Computed values

bare zinc-blende ZnS(110), C atom (bonded to H, N and C; one of 2 alike) of intact adsorbed pyridine, coverage 0.82 per nm²
functional: r²SCAN on r²SCAN+rVV10 geometries
remark: less sure, as electrons probably drifted into a level that the hole pulls down
C Bader charge (core-hole state, incl. hole charge): -0.70 e
Bader electrons gained by the adsorbate upon core-hole creation (overestimates the charge transfer): 0.21

alpha-Al2O3 (space group R-3c), F on O's site next to Zr on Al's site, charge -1, spin 1/2, about C1 symmetry, nucleus: F with 1 Al at 1.73 Å and 1 Zr at 2.11 Å, part of the defect, 2.11 Å from the atom with the most spin
functional: HSE
local spin population from Voronoi analysis: 0.063 electrons
PAW-sphere p spin population of the atom: 0.021 electrons

an N vacancy with added O near the interface of Si3N4 on the polar faces of GaN, 1.4 Å into the GaN from interface 1, the Ga face, (0001), of GaN against Si3N4
functional: HSE
remark: one site in one model; shallow levels aren't counted
stable charge state q for E$_{F}$ anywhere in the GaN band gap: 1 e

Cu at the Σ3(112)[1$\bar{1}$0] symmetric tilt GB in fcc Rh, taking the place of rhodium atoms, 5.65 solute atoms per square nanometre
functional: r²SCAN + Landauer transport
remark: this method missed its lab check on pure metals' clean boundaries; may not be converged
segregation-induced change in GB specific resistance: 0.085 fΩ m²
RA product: 0.453 fΩ m²
mean reflection coefficient for electrons: 51.2 %
ballistic Landauer conductance per unit area: 1.130 ×10¹⁵ S/m²

gaseous SiCpCl2, name: dichloro(cyclopentadienyl)silicon
functional: binary-encounter-Bethe (BEB) theory on Hartree-Fock orbitals with an ωB97M-V threshold
remark: this method missed its lab check
peak value of the total electron ionisation cross-section Q$_{ion}$: 19.4 Å²

bare (0001)-oriented Ru, band of the antisymmetric Mo-Cl stretch of Cl bonded to Mo and Ru (one mode per cell) at the reacting site after the step MoCl3* → MoCl2* + Cl* (earlier: MoCl5 dissociates at its bond to Cl, then the fragment gives Cl to the face), lateral cell size 1.0 nm²
functional: rev-vdW-DF2
remark: other bonds also changed, which the equation doesn't show; the product may have lower forms
average length of the bonds undergoing the stretching vibration: 2.354 angstrom

cubic yttria, vacancy on the O sublattice complexed with substitutional Ge on the Y site (V$_\text{O}$–Ge$_\text{Y}$), +1 charge state, on the yttrium site with 6 oxygen neighbors between 2.25 and 2.33 Å
functional: r²SCAN
remark: such values missed their lab check
initial-state O 1s core-level binding energy shift relative to the pristine crystal for an atom 2.5 Å from the defect center: 0.73 eV
initial-state O 1s core-level binding energy shift relative to the pristine crystal for an atom 2.6 Å from the defect center: 0.75 eV
average initial-state O 1s core-level shift (CLS, binding-energy scale) from pristine bulk for 2 atoms in the shell 2.8 Å from the defect center, lower in value of the shell's 2 environments: -0.17 eV
O 1s BE shift vs. defect-free bulk in the initial-state approximation (single atom 2.8 Å from the defect centre, higher-valued of 2 environments at this distance): 0.75 eV
initial-state O 1s core-level binding energy shift relative to the pristine crystal for an atom 3.3 Å from the defect center: 0.41 eV
initial-state E$_{B}$(defective) − E$_{B}$(pristine) for O 1s, averaged over 2 atoms 3.4 Å from the defect center: 0.52 eV

a shorted capacitor of polar (Pca21) ZrO2 (001) between W(110) electrodes, 8 cation planes thick, bcc W strained to fit the film, abrupt single-domain model, polarization counted from cubic fluorite, with 1 O removed for each outermost cation at its top interface, polarized toward the top interface, at the interface that the polarization points toward
functional: r²SCAN+rVV10
remark: not checked against measurements; the film reconstructed here
out-of-plane separation Δz between the film's outermost cations and the electrode's terminating plane: 2.44 angstrom
first-layer buckling of the electrode: 0.23 angstrom
total Bader charge in the interface-side half of the electrode slab: -5.05 e/nm²